DFT results

When CuGaTe2 (I-42d) is measured, the band gap is 1.24 eV (300 K, p-type). According to GW (G0W0@r2SCAN), chalcopyrite CuGaTe$_2$ has a theoretical widest band gap in the vicinity of the Fermi level of 1.014 eV and a theoretical occupied-unoccupied gap of 1.014 eV.
At the HSE06 hybrid DFT level, the neutral $\mathrm{H_{i}}$ defect in trigonal K$_2$IrF$_6$ (P$\bar{3}$m1) (27-atom supercell) shows a theoretical widest band gap in the vicinity of the Fermi level of 2.738 eV, a theoretical occupied-unoccupied gap of 0.178 eV, a cell spin magnetic moment of 2 μ_B and a largest local magnetic moment (spin contribution) of 0.629 μ_B.
At the HSE06 hybrid DFT level, monoclinic In$_4$GaAl$_3$P$_8$ (Pm) shows a theoretical widest band gap in the vicinity of the Fermi level of 1.912 eV and a theoretical occupied-unoccupied gap of 1.912 eV.
According to HSE06 hybrid DFT, F substituting for O (site 5 of 6) in MgZnSnO4 (Cm) (1 in 16) (remark: doubtful) has a theoretical widest band gap in the vicinity of the Fermi level of 1.158 eV.